DFT results

Ba₂SrS₃ in P3̄m1 | DFT-PBEsol | formation energy from the elements -2.2 eV atom⁻¹